Relaxed structures from a DFT study of an Al vacancy near the interface of pseudomorphic Al0.25Ga0.75N on GaN(0001)

They can include metastable forms and reference structures, such as a clean host or a free molecule. Learned potentials proposed many of the starting structures, and made any amorphous part.

A periodic cell (Al19Ga140N160, charge +4, net moment 1 μB), relaxed in r2SCAN:
319
Lattice="12.7344 0 0 0 11.0283 0 0 0 25.7721" pbc="T T T"
N 6.545 6.949 0.232
N 3.184 1.839 0.649
N 0.015 1.837 0.701
N 6.382 1.826 0.701
N 9.583 1.827 0.655
N 8.002 4.534 0.722
N 1.605 4.594 0.705
N 4.79 4.556 0.697
N 11.169 4.593 0.711
N 0.036 7.351 0.652
N 3.215 7.359 0.669
N 9.621 7.365 0.742
N 1.613 10.103 0.696
N 4.774 10.109 0.696
N 7.999 10.105 0.702
N 11.16 10.104 0.706
Ga 4.765 6.392 1.265
Ga 1.595 0.918 1.356
Ga 11.167 0.911 1.356
Ga 4.759 0.966 1.359
Ga 8.011 0.959 1.361
Ga 3.155 3.649 1.375
Ga 6.41 3.645 1.396
Ga 9.618 3.635 1.373
Ga 0.013 3.663 1.369
Ga 1.581 6.412 1.368
Ga 8.126 6.356 1.356
Ga 11.211 6.423 1.373
Ga 0.015 9.182 1.354
Ga 3.188 9.213 1.387
Ga 9.597 9.196 1.396
Ga 6.39 9.49 1.435
N 4.821 6.445 3.193
N 1.613 0.919 3.291
N 4.789 0.918 3.288
N 7.978 0.919 3.292
N 11.16 0.919 3.295
N 0.022 3.675 3.301
N 3.204 3.676 3.294
N 6.387 3.671 3.305
N 9.575 3.67 3.301
N 1.62 6.435 3.288
N 7.979 6.433 3.26
N 11.173 6.431 3.303
N 0.02 9.186 3.29
N 3.201 9.189 3.298
N 6.386 9.193 3.284
N 9.573 9.192 3.316
Ga 4.796 4.599 3.936
Ga 3.212 7.349 3.936
Ga 6.394 7.342 3.931
Ga 0.017 1.837 3.958
Ga 3.194 1.837 3.965
Ga 6.384 1.83 3.965
Ga 9.577 1.835 3.968
Ga 1.606 4.594 3.961
Ga 7.986 4.586 3.957
Ga 11.169 4.592 3.965
Ga 0.025 7.357 3.965
Ga 9.584 7.353 3.958
Ga 1.599 10.113 3.959
Ga 4.771 10.119 3.973
Ga 8.004 10.12 3.977
Ga 11.172 10.114 3.963
N 0.016 1.838 5.893
N 3.2 1.841 5.894
N 6.38 1.839 5.893
N 9.564 1.838 5.898
N 1.608 4.597 5.891
N 4.791 4.606 5.869
N 7.974 4.599 5.885
N 11.159 4.595 5.897
N 3.209 7.35 5.869
N 0.02 7.354 5.895
N 6.383 7.354 5.86
N 9.565 7.351 5.888
N 1.608 10.11 5.891
N 4.791 10.111 5.892
N 7.972 10.111 5.897
N 11.159 10.11 5.896
Ga 1.605 0.921 6.549
Ga 0.016 3.676 6.55
Ga 3.2 3.682 6.542
Ga 6.38 3.682 6.541
Ga 9.566 3.678 6.548
Ga 1.612 6.434 6.543
Ga 4.793 6.437 6.541
Ga 7.974 6.435 6.542
Ga 11.16 6.433 6.548
Ga 3.195 9.187 6.545
Ga 6.381 9.188 6.545
Ga 4.788 0.923 6.553
Ga 7.972 0.924 6.554
Ga 11.159 0.92 6.551
Ga 0.016 9.192 6.551
Ga 9.569 9.19 6.55
N 1.602 0.922 8.487
N 4.785 0.92 8.489
N 7.966 0.921 8.49
N 11.152 0.922 8.489
N 0.011 3.679 8.49
N 3.196 3.681 8.481
N 6.374 3.681 8.482
N 9.558 3.68 8.487
N 1.605 6.437 8.482
N 4.787 6.437 8.479
N 7.966 6.437 8.48
N 11.152 6.437 8.486
N 0.01 9.193 8.489
N 3.193 9.19 8.484
N 6.375 9.19 8.482
N 9.559 9.192 8.489
Ga 0.009 1.84 9.134
Ga 3.192 1.843 9.13
Ga 6.375 1.842 9.133
Ga 9.56 1.842 9.132
Ga 1.603 4.6 9.132
Ga 4.784 4.6 9.132
Ga 7.967 4.6 9.131
Ga 11.15 4.599 9.132
Ga 0.01 7.355 9.13
Ga 3.194 7.353 9.133
Ga 6.376 7.354 9.133
Ga 9.559 7.353 9.132
Ga 1.6 10.112 9.133
Ga 4.785 10.111 9.133
Ga 7.966 10.112 9.133
Ga 11.153 10.113 9.134
N 0.003 1.84 11.082
N 3.187 1.844 11.076
N 6.37 1.842 11.082
N 9.554 1.843 11.077
N 1.599 4.601 11.082
N 4.777 4.603 11.081
N 7.963 4.602 11.081
N 11.143 4.601 11.08
N 0.004 7.355 11.076
N 3.189 7.353 11.083
N 6.37 7.356 11.078
N 9.552 7.353 11.081
N 1.594 10.114 11.082
N 4.781 10.113 11.082
N 7.958 10.114 11.082
N 11.148 10.114 11.081
Ga 1.596 0.925 11.716
Ga 4.776 0.925 11.716
Ga 7.963 0.924 11.717
Ga 11.143 0.924 11.718
Ga 0.002 3.681 11.706
Ga 3.187 3.68 11.719
Ga 6.369 3.682 11.709
Ga 9.553 3.679 11.717
Ga 1.593 6.439 11.719
Ga 4.78 6.438 11.722
Ga 7.96 6.438 11.721
Ga 11.146 6.438 11.717
Ga 0.002 9.192 11.717
Ga 3.186 9.194 11.709
Ga 6.37 9.192 11.721
Ga 9.553 9.194 11.706
N 1.619 0.943 13.677
N 4.742 0.942 13.678
N 7.988 0.942 13.679
N 11.108 0.942 13.679
N 3.183 3.648 13.683
N 9.548 3.647 13.679
N 6.363 3.683 13.661
N 12.73 3.682 13.655
N 1.558 6.458 13.684
N 4.803 6.456 13.689
N 7.923 6.457 13.685
N 11.169 6.456 13.678
N 3.18 9.194 13.66
N 6.365 9.158 13.685
N 9.548 9.195 13.655
N 12.73 9.16 13.678
Al 3.179 1.842 14.269
Ga 6.365 1.843 14.281
Al 9.549 1.845 14.273
Ga 12.73 1.843 14.281
Ga 1.585 4.599 14.28
Ga 4.773 4.601 14.288
Ga 7.958 4.6 14.283
Ga 11.138 4.602 14.284
Ga 3.179 7.357 14.287
Al 6.364 7.357 14.279
Ga 9.549 7.358 14.282
Al 12.727 7.359 14.272
Ga 1.585 10.116 14.279
Ga 4.772 10.116 14.28
Ga 7.959 10.115 14.282
Ga 11.138 10.115 14.283
N 3.174 1.843 16.171
N 9.545 1.847 16.175
N 6.362 1.881 16.249
N 12.724 1.88 16.247
N 1.549 4.582 16.248
N 6.357 7.357 16.194
N 9.542 7.394 16.25
N 12.719 7.359 16.175
N 1.609 10.099 16.245
N 4.736 10.101 16.248
N 4.799 4.586 16.271
N 7.923 4.584 16.252
N 11.163 4.586 16.253
N 3.175 7.392 16.268
N 7.986 10.099 16.251
N 11.101 10.097 16.25
Ga 1.584 0.929 16.828
Ga 4.762 0.934 16.825
Ga 7.961 0.931 16.829
Ga 11.128 0.927 16.833
Ga 3.165 3.671 16.821
Al 6.369 3.679 16.828
Ga 9.544 3.676 16.837
Al 12.72 3.68 16.83
Ga 1.563 6.438 16.822
Ga 4.771 6.444 16.835
Ga 7.954 6.439 16.829
Ga 11.134 6.443 16.838
Al 3.17 9.207 16.818
Ga 6.361 9.202 16.823
Al 9.544 9.193 16.835
Ga 12.722 9.191 16.832
N 6.371 3.677 18.743
N 12.717 3.683 18.735
N 3.163 9.212 18.727
N 9.54 9.186 18.745
N 1.608 0.947 18.802
N 7.986 0.948 18.803
N 11.096 0.943 18.805
N 4.731 0.953 18.801
N 3.16 3.639 18.802
N 9.536 3.65 18.816
N 1.525 6.455 18.803
N 7.918 6.456 18.811
N 11.149 6.46 18.818
N 6.357 9.175 18.803
N 12.717 9.158 18.807
N 4.791 6.46 18.879
Ga 4.767 4.548 19.328
Ga 3.118 7.392 19.321
Al 6.389 7.386 19.344
Al 3.164 1.836 19.382
Ga 6.363 1.838 19.383
Al 9.544 1.847 19.389
Ga 12.716 1.851 19.384
Ga 1.562 4.594 19.379
Ga 7.951 4.604 19.398
Ga 11.135 4.6 19.391
Ga 9.533 7.362 19.407
Al 12.701 7.363 19.391
Ga 1.567 10.123 19.381
Ga 4.753 10.126 19.365
Ga 7.966 10.123 19.375
Ga 11.123 10.114 19.39
N 3.168 1.846 21.288
N 9.542 1.851 21.293
N 6.356 7.384 21.295
N 12.7 7.357 21.299
N 4.715 10.106 21.343
N 6.358 1.88 21.364
N 12.719 1.884 21.358
N 1.544 4.582 21.361
N 4.795 4.567 21.375
N 7.908 4.603 21.403
N 11.163 4.585 21.368
N 3.138 7.406 21.363
N 9.493 7.38 21.416
N 1.603 10.096 21.358
N 7.987 10.101 21.352
N 11.088 10.09 21.367
Ga 4.743 6.442 21.478
Ga 1.573 0.93 21.932
Ga 4.753 0.936 21.934
Ga 7.966 0.931 21.937
Ga 11.127 0.925 21.945
Ga 3.149 3.666 21.927
Al 6.369 3.669 21.944
Ga 9.55 3.676 21.944
Ga 1.539 6.432 21.925
Al 3.163 9.217 21.926
Ga 6.349 9.225 21.892
Ga 12.712 9.192 21.946
Al 12.716 3.678 21.952
Ga 7.889 6.449 21.983
Ga 11.114 6.435 21.957
Al 9.535 9.195 21.961
N 3.173 9.216 23.839
N 6.364 9.46 23.818
N 1.606 0.949 23.903
N 11.112 0.937 23.914
N 4.721 0.964 23.915
N 8.018 0.954 23.913
N 3.164 3.639 23.905
N 9.562 3.641 23.917
N 6.388 3.652 23.855
N 12.733 3.686 23.857
N 1.519 6.447 23.903
N 11.125 6.451 23.93
N 12.725 9.145 23.919
N 9.545 9.182 23.87
N 7.786 6.485 24.103
Al 3.144 1.811 24.529
Ga 6.387 1.772 24.524
Al 9.58 1.835 24.532
Ga 12.72 1.853 24.526
Ga 1.565 4.588 24.542
Ga 11.153 4.595 24.539
Al 12.669 7.358 24.533
Ga 4.727 10.146 24.531
Ga 8.018 10.138 24.532
Ga 11.144 10.119 24.53
Ga 1.536 10.156 24.524
Ga 4.789 4.234 24.623
Ga 7.984 4.469 24.584
Ga 9.573 7.4 24.598
Ga 2.856 7.549 24.61
N 6.577 6.758 24.744

A periodic cell (Al19Ga140N160, charge +3), relaxed in r2SCAN:
319
Lattice="12.7344 0 0 0 11.0283 0 0 0 25.7721" pbc="T T T"
N 6.367 7.239 0.388
N 0 1.83 0.705
N 3.188 1.818 0.657
N 6.367 1.814 0.715
N 9.546 1.818 0.656
N 4.778 4.545 0.722
N 7.955 4.545 0.722
N 1.592 4.582 0.711
N 11.142 4.582 0.711
N 0 7.342 0.659
N 3.193 7.339 0.713
N 9.54 7.339 0.712
N 1.597 10.095 0.701
N 4.773 10.088 0.687
N 7.961 10.088 0.687
N 11.136 10.095 0.7
Ga 6.367 9.123 1.232
Ga 4.766 6.379 1.302
Ga 7.968 6.379 1.302
Ga 11.156 6.418 1.35
Ga 1.592 0.913 1.351
Ga 4.772 0.933 1.375
Ga 7.962 0.933 1.375
Ga 11.142 0.913 1.351
Ga 3.169 3.649 1.361
Ga 6.367 3.647 1.389
Ga 9.564 3.649 1.361
Ga -0.001 3.666 1.363
Ga 1.578 6.418 1.35
Ga 0 9.168 1.353
Ga 3.158 9.159 1.382
Ga 9.575 9.159 1.382
N 4.79 6.421 3.242
N 7.942 6.422 3.242
N 6.366 9.144 3.188
N 1.593 0.907 3.29
N 4.774 0.899 3.296
N 7.958 0.899 3.295
N 11.139 0.907 3.29
N -0.001 3.665 3.3
N 3.182 3.658 3.296
N 6.366 3.653 3.312
N 9.55 3.658 3.296
N 1.591 6.423 3.288
N 11.142 6.423 3.288
N -0.001 9.178 3.29
N 3.182 9.177 3.297
N 9.55 9.177 3.297
Ga -0.001 1.827 3.947
Ga 1.589 4.583 3.948
Ga 4.774 4.582 3.939
Ga 7.959 4.582 3.939
Ga 11.143 4.583 3.948
Ga -0.001 7.341 3.949
Ga 3.188 7.331 3.933
Ga 6.366 7.333 3.929
Ga 9.545 7.331 3.933
Ga 4.785 10.082 3.922
Ga 7.947 10.082 3.922
Ga 3.178 1.823 3.957
Ga 6.366 1.819 3.961
Ga 9.554 1.823 3.957
Ga 1.587 10.102 3.95
Ga 11.146 10.102 3.95
N -0.001 1.828 5.889
N 3.185 1.827 5.893
N 6.366 1.826 5.893
N 9.548 1.827 5.892
N 1.592 4.586 5.889
N 4.775 4.59 5.88
N 7.958 4.59 5.879
N 11.141 4.586 5.888
N -0.001 7.343 5.888
N 3.188 7.34 5.874
N 6.366 7.344 5.867
N 9.545 7.34 5.874
N 1.592 10.1 5.888
N 4.783 10.093 5.865
N 7.949 10.094 5.865
N 11.14 10.1 5.888
Ga 1.59 0.91 6.54
Ga 4.775 0.903 6.534
Ga 7.957 0.903 6.534
Ga 11.143 0.91 6.54
Ga -0.001 3.667 6.538
Ga 3.184 3.669 6.536
Ga 6.366 3.67 6.534
Ga 9.549 3.669 6.535
Ga 1.593 6.424 6.534
Ga 4.776 6.425 6.533
Ga 7.957 6.425 6.533
Ga 11.14 6.424 6.533
Ga -0.001 9.181 6.538
Ga 3.187 9.179 6.527
Ga 6.366 9.178 6.534
Ga 9.546 9.179 6.527
N 1.591 0.915 8.484
N 4.775 0.911 8.48
N 7.958 0.911 8.48
N 11.142 0.915 8.485
N -0.001 3.672 8.486
N 3.185 3.672 8.482
N 6.366 3.672 8.482
N 9.548 3.672 8.481
N 1.593 6.43 8.48
N 4.776 6.43 8.478
N 7.957 6.43 8.478
N 11.14 6.43 8.48
N -0.001 9.187 8.483
N 3.185 9.186 8.477
N 6.366 9.184 8.478
N 9.547 9.186 8.477
Ga -0.001 1.834 9.127
Ga 3.184 1.834 9.122
Ga 6.367 1.831 9.122
Ga 9.549 1.834 9.122
Ga 1.593 4.593 9.124
Ga 4.774 4.593 9.124
Ga 7.959 4.593 9.124
Ga 11.14 4.593 9.124
Ga -0.001 7.348 9.121
Ga 3.184 7.348 9.124
Ga 6.367 7.348 9.124
Ga 9.549 7.348 9.124
Ga 1.591 10.105 9.124
Ga 4.776 10.104 9.126
Ga 7.957 10.104 9.126
Ga 11.142 10.105 9.124
N 0 1.837 11.08
N 3.185 1.839 11.074
N 6.367 1.836 11.078
N 9.55 1.839 11.074
N 1.594 4.598 11.078
N 4.773 4.599 11.078
N 7.961 4.599 11.078
N 11.14 4.598 11.078
N 0 7.353 11.072
N 3.185 7.351 11.079
N 6.367 7.354 11.075
N 9.55 7.351 11.079
N 1.591 10.111 11.078
N 4.778 10.111 11.08
N 7.956 10.111 11.08
N 11.144 10.111 11.078
Ga 1.593 0.921 11.714
Ga 4.774 0.921 11.715
Ga 7.96 0.921 11.715
Ga 11.141 0.921 11.714
Ga 0 3.679 11.704
Ga 3.183 3.677 11.713
Ga 6.367 3.678 11.701
Ga 9.551 3.677 11.713
Ga 1.59 6.436 11.713
Ga 4.777 6.436 11.716
Ga 7.957 6.436 11.716
Ga 11.145 6.436 11.714
Ga 0 9.189 11.713
Ga 3.184 9.192 11.705
Ga 6.367 9.19 11.718
Ga 9.551 9.192 11.705
N 1.623 0.943 13.678
N 4.745 0.943 13.684
N 7.99 0.943 13.684
N 11.112 0.943 13.678
N 3.183 3.648 13.678
N 9.552 3.648 13.678
N 0 3.684 13.656
N 6.367 3.683 13.653
N 1.561 6.458 13.678
N 4.808 6.458 13.683
N 7.928 6.458 13.683
N 11.175 6.458 13.678
N 0 9.16 13.679
N 3.184 9.197 13.659
N 6.367 9.162 13.687
N 9.55 9.197 13.659
Ga 0.001 1.846 14.284
Al 3.181 1.848 14.272
Ga 6.368 1.848 14.282
Al 9.554 1.848 14.272
Ga 1.592 4.603 14.286
Ga 4.775 4.6 14.283
Ga 7.96 4.6 14.283
Ga 11.143 4.603 14.286
Al 0.001 7.359 14.276
Ga 3.182 7.358 14.283
Al 6.368 7.359 14.278
Ga 9.554 7.358 14.283
Ga 1.59 10.117 14.284
Ga 4.774 10.116 14.288
Ga 7.961 10.116 14.288
Ga 11.145 10.117 14.284
N 3.181 1.854 16.176
N 9.555 1.854 16.176
N 0.001 7.362 16.181
N 6.368 7.366 16.191
N 0.001 1.886 16.252
N 6.368 1.891 16.253
N 1.562 4.59 16.255
N 4.807 4.587 16.251
N 7.929 4.587 16.251
N 11.174 4.591 16.255
N 3.182 7.397 16.251
N 9.555 7.397 16.251
N 1.622 10.103 16.253
N 4.745 10.103 16.268
N 7.991 10.103 16.268
N 11.114 10.103 16.253
Ga 1.596 0.935 16.838
Ga 4.767 0.947 16.826
Ga 7.969 0.947 16.826
Ga 11.14 0.935 16.838
Al 0.001 3.689 16.839
Ga 3.183 3.686 16.843
Al 6.368 3.695 16.842
Ga 9.553 3.686 16.843
Ga 1.586 6.448 16.846
Ga 4.772 6.442 16.831
Ga 7.964 6.442 16.831
Ga 11.151 6.448 16.846
Ga 0.001 9.194 16.841
Al 3.175 9.196 16.833
Ga 6.368 9.197 16.835
Al 9.561 9.196 16.833
N 0.001 3.693 18.742
N 3.173 9.193 18.745
N 9.564 9.193 18.745
N 1.626 0.954 18.811
N 4.739 0.971 18.805
N 7.998 0.971 18.805
N 11.11 0.954 18.811
N 3.187 3.663 18.818
N 6.368 3.701 18.753
N 9.55 3.663 18.818
N 1.564 6.471 18.823
N 4.803 6.461 18.805
N 7.934 6.461 18.806
N 11.173 6.471 18.823
N 0.001 9.164 18.815
N 6.368 9.175 18.864
Al 6.368 7.331 19.344
Ga 4.727 10.151 19.331
Ga 8.009 10.151 19.331
Ga 0.001 1.863 19.398
Al 3.174 1.867 19.398
Ga 6.368 1.87 19.387
Al 9.562 1.867 19.398
Ga 1.584 4.609 19.404
Ga 4.779 4.611 19.413
Ga 7.958 4.611 19.413
Ga 11.152 4.609 19.404
Al 0.001 7.365 19.409
Ga 3.189 7.36 19.412
Ga 9.548 7.36 19.412
Ga 1.588 10.126 19.396
Ga 11.149 10.126 19.396
N 3.184 1.868 21.3
N 9.552 1.869 21.3
N 0.001 7.362 21.313
N 6.368 7.372 21.272
N 0.001 1.894 21.369
N 6.368 1.897 21.363
N 1.561 4.595 21.374
N 4.819 4.621 21.404
N 7.917 4.621 21.404
N 11.175 4.596 21.374
N 3.22 7.394 21.41
N 9.517 7.394 21.409
N 1.631 10.105 21.37
N 4.727 10.127 21.366
N 8.009 10.128 21.366
N 11.106 10.105 21.37
Ga 6.368 9.229 21.497
Ga 4.766 0.969 21.938
Ga 7.97 0.969 21.938
Ga 0.001 9.196 21.948
Al 9.56 9.198 21.95
Ga 1.596 0.944 21.956
Ga 11.141 0.944 21.956
Al 0.001 3.695 21.968
Ga 3.184 3.704 21.965
Al 6.368 3.692 21.974
Ga 9.552 3.705 21.964
Ga 1.594 6.447 21.972
Ga 11.142 6.448 21.972
Ga 4.833 6.473 22.005
Ga 7.903 6.473 22.005
Al 3.176 9.198 21.95
N 3.188 9.186 23.85
N 9.547 9.186 23.85
N 1.633 0.954 23.923
N 4.737 0.97 23.908
N 7.998 0.971 23.908
N 11.102 0.954 23.923
N 6.367 3.637 23.866
N 0 3.702 23.866
N 3.207 3.689 23.928
N 9.528 3.69 23.928
N 1.612 6.479 23.937
N 11.123 6.48 23.937
N 0.001 9.15 23.913
N 5.081 6.5 24.058
N 7.654 6.5 24.057
Ga 0 1.867 24.535
Al 3.157 1.9 24.542
Al 9.578 1.9 24.542
Ga 1.591 4.614 24.543
Ga 11.144 4.614 24.542
Al 0.001 7.354 24.543
Ga 1.547 10.127 24.535
Ga 11.188 10.127 24.535
Ga 6.367 1.84 24.558
Ga 4.832 4.566 24.571
Ga 7.903 4.566 24.571
N 6.367 7.213 24.592
Ga 3.247 7.377 24.569
Ga 9.488 7.377 24.569
Ga 4.465 10.293 24.63
Ga 8.27 10.293 24.63

A periodic cell (Al19Ga140N160, net moment 3 μB), relaxed in r2SCAN:
319
Lattice="12.7344 0 0 0 11.0283 0 0 0 25.7721" pbc="T T T"
N 6.22 7.197 0.454
N 3.16 1.832 0.672
N 6.357 1.838 0.702
N 9.538 1.848 0.663
N 12.722 1.847 0.714
N 4.74 4.549 0.742
N 1.572 4.599 0.729
N 7.938 4.602 0.664
N 11.133 4.604 0.713
N 12.716 7.361 0.676
N 1.573 10.113 0.72
N 4.736 10.115 0.696
N 7.949 10.098 0.696
N 11.128 10.121 0.714
N 3.136 7.365 0.762
N 9.544 7.378 0.766
Ga 6.33 9.177 1.202
Ga 1.576 0.922 1.344
Ga 4.758 0.924 1.329
Ga 7.949 0.917 1.323
Ga 11.124 0.933 1.336
Ga 6.359 3.667 1.344
Ga 9.537 3.681 1.319
Ga 7.937 6.426 1.274
Ga 12.715 9.193 1.346
Ga 3.145 3.645 1.361
Ga 12.715 3.678 1.355
Ga 1.546 6.436 1.362
Ga 4.675 6.376 1.362
Ga 11.14 6.437 1.357
Ga 3.16 9.208 1.366
Ga 9.538 9.216 1.36
N 7.92 6.438 3.239
N 6.345 9.152 3.199
N 1.576 0.918 3.299
N 4.76 0.915 3.287
N 7.942 0.913 3.28
N 11.124 0.923 3.293
N 3.161 3.666 3.309
N 6.354 3.672 3.293
N 9.528 3.677 3.278
N 12.716 3.675 3.306
N 1.566 6.43 3.312
N 4.751 6.423 3.293
N 11.128 6.43 3.306
N 3.162 9.19 3.311
N 9.536 9.197 3.307
N 12.716 9.189 3.301
Ga 3.169 1.826 3.942
Ga 6.354 1.832 3.924
Ga 9.53 1.837 3.925
Ga 12.717 1.837 3.937
Ga 1.571 4.591 3.946
Ga 4.758 4.58 3.935
Ga 7.941 4.6 3.915
Ga 11.122 4.591 3.935
Ga 6.345 7.348 3.917
Ga 3.158 7.352 3.938
Ga 9.524 7.352 3.908
Ga 12.713 7.355 3.949
Ga 1.571 10.111 3.941
Ga 4.771 10.097 3.902
Ga 7.926 10.096 3.898
Ga 11.126 10.115 3.937
N 3.172 1.832 5.892
N 6.354 1.836 5.879
N 9.535 1.837 5.88
N 12.721 1.836 5.891
N 1.578 4.592 5.896
N 4.762 4.591 5.886
N 7.945 4.598 5.872
N 11.127 4.591 5.888
N 3.17 7.348 5.889
N 6.352 7.349 5.869
N 9.53 7.347 5.869
N 12.719 7.352 5.898
N 1.578 10.107 5.893
N 4.769 10.102 5.865
N 7.935 10.103 5.861
N 11.128 10.109 5.89
Ga 1.578 0.917 6.529
Ga 4.767 0.911 6.517
Ga 7.944 0.912 6.512
Ga 11.127 0.919 6.525
Ga 3.171 3.671 6.527
Ga 6.357 3.673 6.519
Ga 9.534 3.674 6.52
Ga 12.719 3.673 6.53
Ga 1.577 6.431 6.53
Ga 4.762 6.43 6.521
Ga 7.944 6.432 6.517
Ga 11.122 6.431 6.52
Ga 3.175 9.19 6.519
Ga 6.353 9.186 6.518
Ga 9.531 9.187 6.509
Ga 12.72 9.191 6.531
N 1.583 0.917 8.482
N 4.768 0.914 8.472
N 7.95 0.914 8.469
N 11.133 0.918 8.478
N 3.175 3.674 8.48
N 6.359 3.674 8.475
N 9.54 3.675 8.474
N 12.724 3.675 8.484
N 1.583 6.431 8.482
N 4.767 6.431 8.474
N 7.948 6.431 8.471
N 11.131 6.432 8.475
N 3.177 9.189 8.476
N 6.358 9.187 8.471
N 9.539 9.188 8.469
N 12.725 9.189 8.482
Ga 3.177 1.835 9.114
Ga 6.36 1.833 9.111
Ga 9.54 1.836 9.111
Ga 12.725 1.835 9.12
Ga 1.585 4.594 9.119
Ga 4.767 4.593 9.116
Ga 7.951 4.594 9.115
Ga 11.131 4.594 9.116
Ga 6.359 7.35 9.113
Ga 3.176 7.35 9.116
Ga 9.54 7.35 9.113
Ga 12.724 7.35 9.115
Ga 1.583 10.108 9.118
Ga 4.769 10.107 9.116
Ga 7.949 10.107 9.112
Ga 11.132 10.108 9.114
N 3.181 1.836 11.067
N 6.363 1.834 11.068
N 9.546 1.837 11.064
N 12.731 1.834 11.074
N 1.591 4.595 11.074
N 4.77 4.595 11.071
N 7.957 4.596 11.07
N 11.136 4.595 11.072
N 3.18 7.349 11.071
N 9.546 7.348 11.069
N 6.364 7.351 11.065
N 12.731 7.35 11.068
N 1.587 10.109 11.073
N 4.774 10.109 11.071
N 7.953 10.108 11.068
N 11.14 10.108 11.07
Ga 1.591 0.918 11.714
Ga 4.771 0.918 11.712
Ga 7.957 0.918 11.709
Ga 11.137 0.918 11.71
Ga 3.18 3.673 11.713
Ga 6.364 3.674 11.699
Ga 9.547 3.673 11.711
Ga 12.731 3.675 11.702
Ga 1.587 6.433 11.714
Ga 4.774 6.433 11.712
Ga 7.954 6.433 11.711
Ga 11.14 6.434 11.712
Ga 3.181 9.189 11.703
Ga 6.364 9.187 11.712
Ga 9.547 9.189 11.7
Ga 12.731 9.187 11.713
N 0.003 3.676 13.649
N 6.367 3.675 13.646
N 3.185 9.189 13.649
N 9.552 9.189 13.646
N 1.625 0.936 13.674
N 4.744 0.936 13.671
N 7.991 0.935 13.668
N 11.114 0.935 13.67
N 3.184 3.64 13.672
N 9.552 3.64 13.671
N 1.563 6.45 13.674
N 4.808 6.451 13.671
N 7.929 6.45 13.671
N 11.176 6.452 13.671
N 0.002 9.153 13.673
N 6.368 9.154 13.671
Ga 0.002 1.838 14.29
Al 3.185 1.839 14.279
Ga 6.369 1.837 14.286
Al 9.553 1.835 14.272
Ga 1.595 4.596 14.294
Ga 4.776 4.596 14.289
Ga 7.959 4.594 14.288
Ga 11.147 4.596 14.288
Al 0.004 7.351 14.281
Ga 3.186 7.352 14.293
Al 6.369 7.352 14.276
Ga 9.553 7.351 14.289
Ga 1.595 10.108 14.293
Ga 4.776 10.108 14.291
Ga 7.961 10.108 14.289
Ga 11.144 10.107 14.29
N 3.189 1.842 16.173
N 9.558 1.834 16.163
N 0.007 1.874 16.246
N 6.372 1.873 16.24
N 4.81 4.581 16.244
N 7.932 4.575 16.245
N 11.184 4.58 16.243
N 0.01 7.351 16.177
N 3.192 7.388 16.249
N 6.372 7.352 16.17
N 9.558 7.386 16.245
N 4.748 10.091 16.247
N 7.997 10.09 16.244
N 11.118 10.088 16.245
N 1.57 4.58 16.252
N 1.631 10.091 16.25
Ga 7.971 0.923 16.847
Ga 11.143 0.92 16.85
Al 0.009 3.677 16.848
Al 6.366 3.674 16.841
Ga 9.563 3.665 16.837
Ga 7.958 6.438 16.848
Al 9.558 9.188 16.848
Ga 1.605 0.923 16.854
Ga 4.774 0.923 16.852
Ga 3.193 3.673 16.86
Ga 1.598 6.439 16.863
Ga 4.789 6.438 16.857
Ga 11.157 6.438 16.854
Ga 0.007 9.183 16.856
Al 3.19 9.187 16.856
Ga 6.373 9.185 16.852
N 0.016 3.678 18.74
N 6.358 3.674 18.731
N 3.193 9.181 18.749
N 9.562 9.182 18.739
N 1.637 0.94 18.811
N 4.749 0.94 18.805
N 8.001 0.942 18.8
N 11.121 0.933 18.806
N 3.199 3.648 18.821
N 9.573 3.632 18.788
N 7.933 6.449 18.806
N 1.582 6.458 18.826
N 4.825 6.457 18.816
N 11.189 6.456 18.814
N 0.012 9.153 18.812
N 6.378 9.156 18.805
Ga 0.01 1.844 19.413
Al 3.195 1.843 19.415
Ga 6.374 1.843 19.413
Al 9.562 1.836 19.405
Ga 1.597 4.596 19.423
Ga 4.794 4.607 19.435
Ga 7.964 4.572 19.367
Ga 11.162 4.592 19.408
Al 0.017 7.355 19.421
Ga 3.213 7.357 19.448
Al 6.38 7.362 19.416
Ga 9.556 7.352 19.418
Ga 1.611 10.106 19.419
Ga 4.779 10.109 19.419
Ga 7.977 10.109 19.413
Ga 11.146 10.102 19.417
N 9.569 1.835 21.291
N 3.192 1.856 21.303
N 7.94 4.511 21.304
N 0.028 7.356 21.311
N 6.394 7.378 21.311
N 0.009 1.879 21.371
N 6.372 1.874 21.369
N 1.571 4.587 21.383
N 4.827 4.613 21.415
N 11.192 4.579 21.365
N 3.241 7.38 21.434
N 9.549 7.365 21.393
N 1.639 10.092 21.377
N 4.742 10.101 21.359
N 8.021 10.097 21.353
N 11.12 10.081 21.376
Ga 7.932 6.364 21.948
Ga 1.61 0.93 21.972
Ga 4.775 0.925 21.979
Ga 7.979 0.921 21.973
Ga 11.144 0.919 21.971
Al 0.012 3.681 21.977
Ga 3.195 3.683 21.981
Al 6.38 3.671 21.97
Ga 9.569 3.664 21.952
Ga 1.616 6.445 21.996
Ga 11.17 6.438 21.978
Ga 0.013 9.188 21.981
Al 3.205 9.201 21.989
Ga 6.387 9.216 22.022
Al 9.551 9.178 21.981
Ga 4.879 6.474 22.056
N 1.625 0.957 23.93
N 4.722 1.005 23.929
N 8.025 0.984 23.922
N 11.108 0.958 23.929
N 0.009 3.692 23.872
N 3.179 3.667 23.94
N 6.379 3.7 23.865
N 9.555 3.686 23.912
N 11.242 6.466 23.928
N 0.01 9.168 23.939
N 3.188 9.215 23.881
N 9.56 9.177 23.872
N 6.368 9.362 23.881
N 1.619 6.479 23.956
N 4.949 6.498 24.182
Ga 6.384 1.839 24.517
Ga -0.001 1.856 24.532
Al 3.173 1.859 24.545
Al 9.552 1.871 24.535
Ga 1.588 4.615 24.549
Ga 11.155 4.619 24.53
Ga 7.948 4.68 24.475
Ga 1.599 10.13 24.538
Ga 4.796 10.143 24.502
Ga 7.952 10.111 24.502
Ga 11.137 10.119 24.533
Ga 4.788 4.532 24.58
Al 0.039 7.375 24.55
Ga 3.211 7.426 24.605
Ga 9.604 7.354 24.587
N 6.214 6.791 24.833
